compound & symmetry & case & theory & remark & substitutional energy [eV] \\
\hline
intermetallic Mo3Ir & Pm-3n & Ce_Mo defect, sublattice concentration 1/24 & HSE06 hybrid DFT & doubtful: it includes the strain energy of another functional's geometry & 0.67 \\
PtTe2 & P-3m1 & Ga substituting for Pt, 1 in 9 & r2SCAN meta-GGA & - & 0.75 \\